Simulation summary

SiCl₄* dissociation to SiCl₃* and Cl* on the Ni/Si-terminated NiSi(111) surface at a preadsorbed Ni coverage of 7.8 nm⁻², 1.16 nm² cell
functional: rev-vdW-DF2
remark: this method missed its lab check on clean surfaces' barriers; DFT didn't follow the whole path
E_TS − E_IS, with the adsorbed reactant as initial state: 0.12 eV
apparent activation barrier, referenced to the gas-phase reactant: -0.75 eV

a shorted capacitor of polar (Pca21) Hf0.5Zr0.5O2 (001) between Mo(110) electrodes, 8 cation planes thick, ordered alloy, bcc Mo strained to fit the film, single domain, polarization counted from cubic fluorite, with Ge in place of all the outermost cations at its top interface, polarized away from the top interface
functional: r2SCAN+rVV10
remark: not checked against measurements; an interface reacted; the film became distorted at an interface
electron barrier shift ΔΦ_e at the upper interface (nonstoichiometric minus stoichiometric): 1.15 eV

tetragonal (P42/nmc) ZrO2 with Ti on 12.5% of the cation sites, clamped to the polar phase's (111) plane at 0% biaxial strain, in its own lowest orientation, one quasi-random Zr28Ti4O64 cell
functional: r2SCAN+rVV10
remark: this method missed its lab check
film energy relative to the polar orthorhombic phase (Pca2_1) film: 7.7 meV per formula unit

bare Si0.5Ge0.5(100), with buckled dimers (p(2×2)), one impact of a neutral 50 eV Ar atom, incident at 75° from the normal, on a line that passes 1.37 Å from Ge 1.4 Å below the top and 1.78 Å from Si 0.9 Å below the top, slab at 0 K, depths below the host's highest atom, negative above it
functional: r2SCAN molecular dynamics
remark: one trajectory, not a mean
instantaneous depth of the bombarding particle 25.9 fs into the trajectory: -2.37 Å
instantaneous depth of the bombarding particle 30.1 fs into the trajectory: -2.21 Å
instantaneous depth of the bombarding particle 72 fs into the trajectory: -0.61 Å
instantaneous depth of the bombarding particle 99.5 fs into the trajectory: 0.20 Å
instantaneous depth of the bombarding particle 111 fs into the trajectory: 0.25 Å
instantaneous depth of the bombarding particle 158.6 fs into the trajectory: -0.49 Å

EI fragmentation Co(CF₃)(CO)₄ + e⁻ → [CF₃]⁺ + Co(CO)₄ + 2e⁻ (gas phase)
functional: B2GP-PLYP-D3(BJ)//ωB97X-D3(BJ)
remark: not checked against measurements; the double hybrid and the other functionals disagree; spin-contaminated
thermochemical onset at 0 K: 12.08 eV

F-decorated V_O near the interface of SiO₂ on the polar faces of 4H-polytype SiC, 3.1 Å into the amorphous SiO2 from interface 1, the Si face, (0001), of 4H-SiC against SiO2
functional: HSE06
remark: one site in one model; shallow levels aren't counted
thermodynamically stable charge state with E_F at the 4H-SiC valence band maximum: 1 e
equilibrium charge state at E_F = E_C in 4H-SiC: -1 e

the aqueous cleavage of the Zr-O bond of Zr(OH)F2-OZr(OH)3 (a cluster model of ZrO2) by H3PO4, 3 further explicit waters, etchant at 1 mol/L, a path on which the metal first binds the new group
functional: ωB97M-V/SMD//B3LYP-D4
remark: this method missed its lab check; the metal has fewer neighbors than in many solids, so may react far more easily than its film; the metal may hold too few waters; ωB97M-V's barriers on metals are below measured ones; forms with a further bridge, which can be much lower, were left out
activation free energy at 25 °C (largest rise from the reactants or any earlier minimum): 48.8 kJ/mol
lg(k/s⁻¹) per bond from Eyring theory at 25 °C and c(etchant) = 1 mol/L: 4.2

amorphous 3:1:1 indium-gallium-zinc oxide, O atom (bonded to 3 In and 1 Ga; 3.29 Å from the defect) at an O vacancy (charge +2; the missing O was bonded to 2 In and 1 Ga; nearest metals Ga at 2.1 Å, In at 2.2 Å, In at 2.3 Å, In at 3.2 Å and Zn at 3.3 Å)
functional: LAK on r2SCAN geometries
remark: such values missed their lab check; a learned potential made the glass; includes a lasting rearrangement of the glass
NQCC C_Q for ¹⁷O: 2.62 MHz

hafnia (HfO₂) [#29], Sc-on-Hf substitution complexed with a F-on-O substitution, charge +1, spin 1/2, on the O site with 3 Hf at a mean 2.10 Å, about C1 symmetry, nucleus: Hf with 7 O at 2.09 to 2.21 Å, 2.14 Å from the atom with the most spin
functional: PBEsol on HSE06 geometries
remark: a lower, rearranged state exists; the electron may be partly the host's own; the isotropic part lacks core polarization
isotropic hyperfine coupling constant of ¹⁷⁷Hf: -14.5 MHz
axial part (A∥ − A_iso)/2 of the ¹⁷⁷Hf hyperfine tensor: -0.51 MHz

hexagonal La2O3 [P-3m1], Fe on La's site, net spin 4 μB at charge -1 and 3 μB at charge -2
functional: DD-r2SCAN
remark: it has rearranged away from the named sites; such values missed their lab check
E(q = -1, R_eq of q = -2) − E(q = -1, R_eq of q = -1): 1.81 eV

the aqueous cleavage of the Si-H bond of Si(SiH3)3-H (a cluster model of silicon) by OH⁻, 4 further explicit waters, etchant at 1 mol/L, associative path
functional: ωB97M-V/SMD//B3LYP-D4
remark: this method missed its lab check
complexation free energy at 25 °C (reactant complex minus separated reactants): 27.3 kJ/mol
ΔG_TS1 relative to the sum of the isolated reactants (Si–O bond making, T = 25 °C): 49.9 kJ/mol
ΔG_IM relative to the sum of the isolated reactants (adduct intermediate, T = 25 °C): 37.9 kJ/mol
free energy of the Si–H cleavage/H-transfer transition state TS2 at 25 °C relative to the reactants at infinite separation: 76.1 kJ/mol
Gibbs energy ΔG of the post-reactive complex relative to the reactants at infinite separation (25 °C): -50.1 kJ/mol

(0001) surface of β-Si₃N₄ bearing 6.0 NH₂ and 6.0 NH per square nanometer, band of the C-C stretch of CH2 bonded to C and Si (mixed with the rock of CH3 bonded to C; the higher in wavenumber of 2 such; one mode per cell) at the reacting site after the step N-H* + Si(nPr)Cl3 → N-Si(nPr)Cl2* + HCl, 1.5 nm² cell
functional: PBEsol
remark: not checked against measurements; the product may have lower forms; rough, from few k-points
infrared intensity per cell, sum of the two in-plane polarizations: 32 km/mol

a-Y₂Si₂O₇, one He atom, at one cell's bottleneck, in a ring of 2 Y, 2 Si and 4 O atoms, centred 1.42 Å from the nearest atom of the undisturbed glass, closest contact He to O 2.04 Å
functional: rev-vdW-DF2 on r2SCAN+rVV10 geometries
remark: not checked against measurements; a learned potential made the glass; bonds of the glass change
activation energy for permeation, from the gas phase to the top of the easiest path through the glass: 1.42 eV
bottleneck energy of the easiest diffusion path through the glass, relative to the most stable site: 1.35 eV

4H-SiC [P63mc], Be on Si's site next to Mg on Si's site, 4H polytype, charge 0, spin 1, on the hexagonal site of Si and the hexagonal site of Si, about C1 symmetry, nucleus: Mg with 4 C at 2.13 to 2.16 Å, part of the defect, 2.13 Å from the atom with the most spin
functional: DD-PBE0 on HSE06 geometries
remark: may be spin-contaminated
magnesium-25 quadrupole coupling constant eQV_zz/h: -3.71 MHz
integrated spin magnetization in the atom's Voronoi volume: 0.116 electrons

silver (Ag) [#225], suspended (111)-oriented film, 1.19 nm in thickness,, 5 atomic layers, with 6.9 H atoms/nm² adsorbed in an ordered layer on the top face
functional: r²SCAN
remark: this method missed its lab check on elements' work functions; the adsorbed layer is unstable against desorbing as molecules
WF (avg. of top and bottom faces): 4.48 eV

F migration along the Σ9 (114)[11̄0] symmetric tilt GB of bcc Mo
functional: PBEsol
remark: the same calculation in r2SCAN missed its lab check
E_m of interstitial F along [11̄0]: 0.77 eV
E_m of interstitial F along [221̄]: 3.04 eV

aqueous conversion of [Mn(H3SiO4)2(H2O)4] (octahedral, sextet, ligand bound by 2 O, protonated at O ×6) to [Mn(H3SiO4)2(H2O)2] (tetrahedral, sextet, ligand bound by 2 O, protonated at O ×6), balanced by liquid water; ligand, in any protonation state: silicate
functional: PBE0-D3(BJ)/SMD//B3LYP-D4 with no outer waters
remark: not checked against measurements
standard Gibbs energy change (ΔG°, 25 °C): 6.4 kJ/mol

cubic gallium arsenide, missing Ga atom complexed with a S-on-As substitution, net spin 1 μB at charge -1 and 0 μB at charge -2
functional: r2SCAN + one-dimensional multiphonon theory with HSE06 coupling
remark: from an extrapolated curve; other routes probably dominate; such values missed their lab check badly, and real capture can be far faster
direct multiphonon hole capture cross-section at 300 K, charge state -2: 5e-16 cm²

CoSi [P213], free-standing 1.1 nm thick (100) film, 20 atomic layers, both faces Co/Si-terminated and cut 0.87 Å above the next Co/Si layer, with 5.2 N atoms/nm² adsorbed in an ordered layer on the top face
functional: PBEsol on rescaled r2SCAN geometries
remark: functionals differ widely on its moments
DOS(E_F) normalised by the number of atoms in the conductor: 0.602 states/(eV atom)

otherwise H-terminated Si(110), reaction Ga(CH3)2* + H* → GaCH3* + CH4(g) (elimination from an adsorbed fragment; the group's CH3 leaves with the other site's H, and its Ga atom bonds to that site) at two bonded surface atoms (Si-Ga(CH3)2 and Si-H), 1.25 nm² cell
functional: transition-state theory on HSE06-D3(BJ)//r2SCAN+rVV10 with a CCSD(T) cluster correction
remark: not checked against measurements
common logarithm of the barrier-crossing rate coefficient in s⁻¹ at 400 °C: -4.4
common logarithm of the barrier-crossing rate coefficient in s⁻¹ at 600 °C: -0.4
common logarithm of the barrier-crossing rate coefficient in s⁻¹ at 800 °C: 2.1
common logarithm of the barrier-crossing rate coefficient in s⁻¹ at 1000 °C: 3.8

alpha-tin monoxide [#129], missing O atom, net spin 0 μB at charge +2 and 1 μB at charge +1
functional: HISS
remark: one charge is never the lowest (negative U); this method missed its lab check
trap level E_t − E_v (+/2+): 0.47 eV
trap depth E_c − E_t (+/2+): 0.48 eV

the gas-phase oxidative addition RhH(PF3)3 + H2 → RhH3(PF3)3
functional: r2SCAN-D4 on a saddle from the learned potential OrbMol-v2
remark: not checked against measurements; DFT didn't confirm this saddle
relative electronic energy of the singlet TS for step 1 of 2 (separated reactants taken as zero): -10.3 kJ/mol

antipolar orthorhombic (Pbca) HfO2 with Ca on 6.25% of the cation sites and Ta on 12.5% of the cation sites, stress-free, one quasi-random Hf26Ta4Ca2O64 cell
functional: r2SCAN+rVV10
V/N_cation: 32.91 Å^3

reaction Co(EtCp)2(g) + AlH(CH3)2(g) → CoAl(s) + 2 cyclo[C(CHCH3)CHCHCHCH](g) + 1/2 H2(g) + 2 CH4(g)
functional: optB88-vdW//rev-vdW-DF2
remark: this method missed its lab check, putting depositions too far uphill
ΔE_elec of reaction: -0.89 eV
free energy change of the reaction at 200 °C, 1 bar of each gas: -2.41 eV
free energy change of the reaction at 300 °C, 1 bar of each gas: -2.71 eV
free energy change of the reaction at 400 °C, 1 bar of each gas: -3.00 eV

amorphous In-Ga-Zn oxide (In:Ga:Zn = 3:2:1), O atom (bonded to 3 In and 1 Ga; 2.98 Å from the defect) at an O vacancy holding one H (charge -1; as H on metal; the missing O was bonded to 2 In and 1 Ga; nearest metals In at 1.9 Å, In at 2.1 Å, Ga at 2.4 Å, Ga at 3.3 Å and Ga at 3.4 Å)
functional: r²SCAN
remark: not checked against measurements; a learned potential made the glass; it may ionize in a larger cell; metals trap two of the electrons, and in HSE06 such forms are almost never as stable as charge +1; without the cell's charged background, about 0.2 eV higher per unit of positive charge; with the core hole its sign may differ
initial-state ΔBE(O 1s) vs. the O mean in the defect-free film: 0.04 eV
change in the atom's initial-state O 1s binding energy on introducing the defect: 0.02 eV

Ni(CO)₄(ads) → Ni(CO)₃(ads) + CO(ads) on NiSi₂(111) (Si termination, Cl precoverage 7.8 nm⁻²), 1.15 nm² cell
functional: RPBE//rev-vdW-DF2
remark: no saddle was found on the path; the reactant is unbound in this method, so this means little
energy of the highest point on the proposed path relative to the adsorbed reactant: 1.08 eV

a-Hf₂Si₂O₅N₂, reaction Si-N + H2 → Si-H + H-N of one molecule with one Si-N bond, at one 1.78 Å bond picked for a low product, with the attacked Si bonded to 3 O and 1 N, and the leaving N to 3 Si at angles of 116° and 120° to the bond, in the product
functional: r2SCAN+rVV10
remark: a learned potential made the glass
leaving-group distance d(Si–N_lg) at the attacked Si: 3.24 Å
r(Si_attacked–H_mol) for the molecule's attacking atom: 1.45 Å
attacking hydrogen–transferred hydrogen separation: 2.19 Å
distance between the leaving-group nitrogen and the transferring hydrogen: 1.02 Å

CH₃OH* decomposition to CH₂OH* + H* over Rh(111) in the presence of coadsorbed ethylcyclopentadienyl (EtCp) at 1.9 nm⁻², 1.57 nm² cell
functional: harmonic transition-state theory on RPBE//rev-vdW-DF2
lg(k_fwd/s⁻¹) at 200 °C: 0.4
lg(k_fwd/s⁻¹) at 300 °C: 2.4
lg(k_fwd/s⁻¹) at 400 °C: 3.8
lg(k_rev/s⁻¹) at 300 °C, site-normalised, unit coverages: 5.2
common logarithm of the reaction probability per surface collision from the gas phase at 300 °C, layer blocking not included: -13.5

bare, unpassivated (1̄11) surface of the monoclinic polymorph of ZrO₂, C atom (in C4H12HfN2; bonded to 3 H and N; one of 4 alike) of the adsorbed product of the step Hf(NMe2)3* → Hf(NMe2)2* + NMe2* (earlier: Hf(NMe2)4 dissociates at its bond to NMe2), coverage 0.75 per nm²
functional: r2SCAN ΔSCF on r2SCAN+rVV10 geometries
remark: its lab check passed, but had no case like this; the product may have lower forms
C 1s core ionization energy (relative to the vacuum level of the surface with no adsorbate, calibrated using one experimental peak): 290.87 eV

Si-O bond breaking by HF(aq) in SiO₂ modeled as a Si(OH)₃-OSi(OH)₃ cluster, 1 further explicit water, etchant at 1 mol/L, associative path
functional: DLPNO-CCSD(T)/CBS//B3LYP-D4 plus ωB97M-V/SMD solvation
remark: this method missed its lab check
Int3 adduct free energy vs. free reactants (25 °C): 39.2 kJ/mol
Gibbs energy ΔG of the post-reactive complex relative to the reactants at infinite separation (25 °C): 7.6 kJ/mol

oxygen vacancy near the interface between amorphous Al₂O₃ and ZnO(112̄0), 5.3 Å into the amorphous Al2O3 from interface 1, total charge +2, reaction: H in the O vacancy + H on a nearby anion → the vacancy + H2
functional: HSE06
remark: one path at one site in one model; the reactants have a lower arrangement; not checked against measurements
E_a,fwd: 0.24 eV
energy of the final state relative to the initial state: -0.61 eV

pentatitanium trisilicide (Ti₅Si₃) [#193], Bi diffusion via vacancies, on Ti's site, paired with a vacancy of Ti
functional: PBEsol on r2SCAN geometries
remark: not checked against measurements
solute–vacancy binding enthalpy at 0 K (positive when the pair is bound): 0.42 eV